- interstitial hydrogen near the Si(001)/SiO2 interface (model 2), 0.1 Å into the Si from interface 2, bonded to 2 Si at charge +1, bonded to 1 Si at charge -1: HISS (remark: one site in one model; the same calculation in HSE06 missed its lab check) trap energy ET − EV for the +1/0 transition, referenced to the Si valence band 0.77 eV